Simulation summary

[DFT (r2SCAN)] lithium orthotantalate (Li3TaO4) in Pmma (remark: doubtful: it includes the strain energy of another functional's geometry): energy relative to the Pmn21 ordering = 143.5 meV per atom